Mg5ZnS2Te4 (P3m1) by hybrid DFT (HSE06) => conduction-band effective mass 0.22 m_0
HfZrTiS6 (P312) by rVV10 => conduction-band effective mass 0.71 m_0
Cd5MgS4TeSe (Pm) by DFT (PBEsol) => conduction-band effective mass 0.11 m_0
K2AlInTe4 (I-42m) by BEEF-vdW => conduction-band effective mass 0.38 m_0
GaAl2BN4 (Pm) by optPBE-vdW => conduction-band effective mass 0.43 m_0
Ca6Se3TeS2 (C2/m) by DFT (r2SCAN) (remark: doubtful) => conduction-band effective mass 0.41 m_0
InGaB2N4 (I-42m) by DFT (PBEsol) => conduction-band effective mass 0.28 m_0
Zn2Sn2S3Se (Cm) by hybrid DFT (HSE06) => conduction-band effective mass 0.41 m_0
ScSbSe3 (P21/m) by DFT (PBEsol) => conduction-band effective mass 0.58 m_0
Ag3VSSe3 (R3m) by DFT (PBEsol) (remark: doubtful) => conduction-band effective mass 3.76 m_0
KN3 (potassium azide) (P4/mmm) by DFT (r2SCAN) => conduction-band effective mass 0.71 m_0
MgB2SiN4 (I-42m) by r²SCAN+D3(BJ)-ATM => conduction-band effective mass 0.43 m_0